DFT results

formula; space group; case; method; remark; result
Fe on Se's site in free-standing monolayer 2H-MoSe2; -; -; HSE06; "the spin is unsure; such sites, shapes and spins missed their lab check"; net spin moment (charge 0) 4 μB
intact O2 molecule in the interstitial space of amorphous In–Ga–Zn oxide (In/Ga/Zn = 3/1/2); -; adjacent to a void, where the charge 0 state is a triplet O2 molecule with no metal bound to either O, Fermi energy at the conduction band edge, relative to gaseous O2; HSE06; "a learned potential made the glass; not checked against measurements, and a related check on crystals missed; without dispersion; one site in one model"; "formation energy (charge 0) 0.79 eV; formation energy (charge -1) 0.51 eV; formation energy (charge -2) 0.73 eV"
amorphous Si3N4 with 4.3 NH2 and 4.3 NH per nm², carrying the product of N-H* + Mo(NMe2)4 → N-Mo(NMe2)3* + HNMe2; -; reaction Mo(NMe2)3* + H2 → MoH(NMe2)2* + HNMe2, 1.16 nm² cell, gas at 10 Pa; transition-state theory on ωB97M-V//r2SCAN+rVV10; "not checked against measurements; a structure isn't fully relaxed; its edge-sharing tetrahedra may be unusually reactive; one patch of a glass that a learned potential made; the reference surface relaxed to a lower form; the slab has a lower form"; "log10 of the net rate per site in s⁻¹, ignoring competing reactions (150 °C) -9.5; log10 of the net rate per site in s⁻¹, ignoring competing reactions (250 °C) -7.2; log10 of the net rate per site in s⁻¹, ignoring competing reactions (350 °C) -5.7; log10 of the net rate per site in s⁻¹, ignoring competing reactions (450 °C) -4.6"
LaAu; Pnma; r2SCAN structure, axes b < c < a; LAK; -; ballistic conductance per area (across the (111) plane) 0.307 ×10¹⁵ S/m²
hydroxylated monoclinic HfO2(-111), with 2.3 terminal OH and 2.3 bridging OH per nm²; -; band of the O-H stretch of weakly hydrogen-bonded OH bonded to Hf (one mode per cell) at the reacting site after the step Mo(CO)6 → Mo(CO)5* + CO, 1.3 nm² cell; r2SCAN+rVV10; the product may have lower forms; "mean length of the stretching bonds 0.962 Å; Cartesian force constant between the bond's two atoms (along the bond) 49.3 eV/Å²; hydrogen-bond length from H to O 2.44 Å"
IrSi; Pnma; free-standing 0.58 nm diameter [010] nanowire, 6 atoms per repeat, as Ir3Si3; PBEsol + non-self-consistent spin-orbit coupling on rescaled r2SCAN geometries; "its moments gain little, and may vanish with more k-points; run without spin, though it may be magnetic"; density of states at the Fermi level 1.06 states/(eV atom)
surface reaction EtCpH(ads) → EtCp(ads) + H(ads) on Ru(0001); -; EtCpH: 1-ethylcyclopentadiene; rev-vdW-DF2; this method missed its lab check; "activation barrier from the adsorbed reactant 0.26 eV; energy of the transition state relative to the gas-phase reactant -2.20 eV"
B2 CaCd; -; geometry optimized at the r²SCAN level; PBEsol + Boltzmann transport with a constant mean free path; the same calculation in r2SCAN missed its lab check; "apparent carrier density from the size of the mean Hall coefficient at 295 K 11.2 ×10²² cm⁻³; Hall mobility at 295 K per nm of mean free path 0.515 cm²/(V s)"
amorphous indium gallium zinc oxide with an atomic ratio of In:Ga:Zn = 5:1:3; -; "O atom (bonded to 3 In; 3.03 Å from the defect) at an O vacancy holding one H (charge +1; as H on metal; the missing O was bonded to 3 In and 1 Zn; nearest metals In at 2.0 Å, In at 2.4 Å, In at 2.5 Å, Zn at 2.9 Å and In at 3.4 Å)"; r2SCAN; "such values missed their lab check; a learned potential made the glass; the structure isn't a minimum in HSE06"; "quadrupole coupling C_Q of ¹⁷O 4.74 MHz; field-gradient asymmetry η 0.46"
an antiparallel bilayer of GaSe in AbbA BaaB stacking; -; sites lettered from the bottom, anions in capitals; HSE06 on r2SCAN+rVV10 geometries; not checked against measurements; calculated band gap 2.48 eV
β-Ga2O3; -; interstitial Ga (Ga(i)), charge +3, on the Ga site with 6 O at 1.94 to 2.08 Å, atom: Ga with 4 O at 1.81 to 1.89 Å and 1 Ga at 2.58 Å, part of the defect; r2SCAN ΔSCF; such values missed their lab check, which had only other elements; "core-level Ga 2p binding-energy shift (relative to the mean over Ga's sites in the perfect crystal) 1.60 eV; initial-state part of the Ga 2p shift (relative to the mean over Ga's sites in the perfect crystal) 1.76 eV; final-state (screening) part of the Ga 2p shift (relative to the mean over Ga's sites in the perfect crystal) -0.16 eV"
loss of Cl⁻ from AlCl2(NCO) on gas-phase electron attachment to leave neutral AlCl(NCO); -; -; B2GP-PLYP-D3(BJ)//ωB97X-D3(BJ); not checked against measurements; thermochemical threshold energy at 0 K 1.45 eV
CH3C(N)NH adsorbed on Co(0001); -; -; RPBE//rev-vdW-DF2; the same calculation in rev-vdW-DF2 missed its lab check; formation energy (against CH4(g), NH3(g) and H2(g)) 3.24 eV
the gas-phase dissociation MnH(CO)5 → Mn(CO)5 + H; -; -; ωB97M-V//ωB97X-D3(BJ); not checked against measurements; bond dissociation energy at 0 K 2.88 eV
process BH3(NH3)(g) + e⁻ → BH2(NH3)(g) + H⁺(g) + 2e⁻; -; -; PBE0-D3(BJ)//ωB97X-D3(BJ); not checked against measurements; thermochemical threshold energy at 0 K 17.79 eV
gas-phase dissociative electron attachment e⁻ + SiMe2(OSiMe3)2 → CH3Si(O)(CH3)OSi(CH3)3 + SiMe3⁻; -; parent molecule: octamethyltrisiloxane; ωB97M-V//ωB97X-D3(BJ); not checked against measurements; thermochemical threshold energy at 0 K 5.05 eV
gaseous Rh(C5Me5)(cod); -; name: (1,5-cyclooctadiene)(pentamethylcyclopentadienyl)rhodium; ωB97M-V//ωB97X-D3(BJ); -; "C 2p share of the orbital emptied by vertical ionization 72 %; Rh 4d share of the orbital emptied by vertical ionization 16 %; H 1s share of the orbital emptied by vertical ionization 8 %; root-mean-square radius of the orbital emptied by vertical ionization 2.4 Å"
initial intermediate in the rupture of the Si-N bond of SiF3-NHSi(OH)3, a molecular model of silicon nitride, by the OH⁻ anion in water; -; "3 further explicit waters, etchant at 1 mol/L, associative path; at this point: adduct"; B3LYP-D4/C-PCM; -; "Si-N distance (bond to the leaving group) 1.743 Å; Si-O distance (new bond) 1.683 Å; angle between the new bond and the bond to the leaving group 124 degrees"
isolated neutral Se–Cs diatomic system; -; lowest electronic state found, unrestricted calculation; scalar-relativistic r2SCAN; -; "expectation value of S² (1.3 Å apart) 0.75; expectation value of S² (1.4 Å apart) 0.75; expectation value of S² (1.5 Å apart) 0.75; expectation value of S² (1.6 Å apart) 0.75; expectation value of S² (1.8 Å apart) 0.75; expectation value of S² (2 Å apart) 0.75"
half-reaction [SnCl2(OH)3(H2O)]⁻(aq) + 2 H⁺(aq) + 2 e⁻ → [SnCl2(OH)]⁻(aq) + 3 H2O; -; -; ωB97M-V/SMD//B3LYP-D4 with 12 explicit outer waters plus a DLPNO-CCSD(T) correction found without them; the method's mean absolute error on like measurements is 0.09 V; standard reduction potential vs SHE 0.14 V
gaseous GeH(OH)3; -; name: trihydroxygermane; ωB97M-V//ωB97X-D3(BJ); "not checked against measurements; the ion is at best metastable"; "adiabatic electron affinity -0.29 eV; anion vertical detachment energy 1.57 eV"
low-density a-InGaZnO4 (ρ = 4.75 g/cm³); -; "In atom (bonded to 5 O; 3.32 Å from the defect) at interstitial H (charge -1; as H on metal; nearest metals Zn at 1.7 Å, In at 2.2 Å, In at 2.2 Å, Ga at 2.9 Å and In at 3.3 Å)"; HSE06 on r2SCAN geometries; "such values missed their lab check, which had only other elements; a learned potential made the glass; usually not the lowest form at this charge; includes a lasting rearrangement of the glass"; quadrupole coupling C_Q of ¹¹⁵In -184 MHz
zinc- and titanium-codoped wurtzite GaN, with 25% and 25% of cation sites occupied, respectively; -; fully relaxed, single Ga24Zn12Ti12N48 SQS, single domain; r2SCAN; the same calculation in r2SCAN+rVV10 missed its lab check; "piezoelectric constant d33 5.1 pm/V; piezoelectric constant d31 -2.2 pm/V; piezoelectric constant d15 -2.4 pm/V; piezoelectric constant d33,f of a clamped film (along c) 3.32 pm/V"
freestanding (101)-oriented ZrO2 thin film 4 cation layers thick, cut from the ferroelectric orthorhombic Pca2_1 phase; -; polarization along the c axis, (1×2) surface cell, 1 O²⁻ added to the positive side and 1 removed from the negative side per 74 Å²; HSE06 on r2SCAN+rVV10 geometries; not checked against measurements; energy of the crystal that it was cut from relative to the bulk monoclinic (P21/c) phase 62.7 meV per cation
aqueous cleavage of the Ge-Ge bond of GeH2(GeH3)-GeH3 (a cluster model of germanium) by HF with acetic acid; -; 1 M pre-complexed etchant, +3 explicit H2O, direct reaction, no adduct formed; B3LYP-D4/C-PCM; "this method missed its lab check; ωB97M-V's barriers for Ge and SiGe are far above those from measured etch rates"; Gibbs energy rise at 25 °C (between the two points that set ωB97M-V's barrier) 164.5 kJ/mol
wz-AlN with Zr and compensating vacancies on 6.25% and 2.08% of the cation lattice sites, respectively; -; (0001) thin film under +2% biaxial strain, one quasirandom Al44Zr3N48 supercell; r2SCAN; the same calculation in r2SCAN+rVV10 missed its lab check; "optical permittivity perpendicular to c 4.48; optical permittivity along c 4.67"
gaseous CuF; -; name: copper monofluoride; ωB97M-V//ωB97X-D3(BJ); "not checked against measurements; the double hybrid and the other functionals disagree"; adiabatic ionization energy 10.36 eV
Sr on the Zr sublattice at the 180° domain boundary on (010) in polar orthorhombic ZrO2 (Pca2_1, No. 29); -; no sign change of the tetragonal X_2⁻ mode, polar layers in register, net charge -2, defect at fractional position (0, 0, 0) of the nonpolar parent, wall area 54 Å² per defect, wall migration by the shift-inside path (O stays in its cation tetrahedron); r2SCAN on r2SCAN+rVV10 geometries; "not checked against measurements; the periodic cell distorts the wall's potential step; the wall slides freely from some places; uncorrected for its images' field, which can attract the wall"; "barrier for the wall to step through the defect (easier direction) 0.112 eV; barrier for the wall to step through the defect (harder direction) 0.114 eV; highest overall climb for the wall to pass the defect (easier direction) 0.234 eV; highest overall climb for the wall to pass the defect (harder direction) 0.273 eV"
gas-phase dissociative ionization e⁻ + TiCp(NH2)3 → Ti(NH2)3⁺ + Cp + 2 e⁻; -; -; PBE0-D3(BJ)//ωB97X-D3(BJ); not checked against measurements; thermochemical threshold energy at 0 K 9.57 eV
substitutional F at one S site next to a vacant S site in the same S plane of freestanding single-layer 2H-MoS2; -; -; rev-vdW-DF2; "a lower bound, as the guest's own compounds aren't counted; not checked against measurements"; "formation energy when neutral (Mo-rich, with F from F2 gas) -0.54 eV; formation energy when neutral (S-rich, with F from F2 gas) 2.14 eV"
solid-state HfCl4; -; chain-type crystal, SG P2/c, 2 f.u./primitive cell; r2SCAN-D4//rev-vdW-DF2; "the same calculation in rev-vdW-DF2 missed its lab check on differences between like compounds; melting and decomposition are ignored"; "log10 of the vapor pressure in Pa (25 °C) 0.0; log10 of the vapor pressure in Pa (75 °C) 2.1; log10 of the vapor pressure in Pa (125 °C) 3.7; log10 of the vapor pressure in Pa (175 °C) 4.9; sublimation temperature at a vapor pressure of 1 Torr 349 K"
clean Mo(110) compared with amorphous SiO2 with an OH density of 4.1 nm⁻²; -; initial uptake of tetrakis(dimethylamido)molybdenum with no inhibitor, precursor pressure of 10 Pa; transition-state theory on optB88-vdW//r2SCAN+rVV10 (no better than guessing on published processes); "r2SCAN+rVV10 missed its lab check on sticking probabilities; first steps on ideal surfaces, not a film's selectivity; one patch of a glass that a learned potential made; the slab has a lower form; this approach missed its lab check on selectivity; uptake on Mo(110) may be too high; uptake on SiO2 may be too high"; "log10 of the uptake rate on Mo(110) over that on SiO2 (150 °C) 0.0; log10 of the uptake rate on Mo(110) over that on SiO2 (250 °C) 0.0; log10 of the uptake rate on Mo(110) over that on SiO2 (350 °C) 0.0"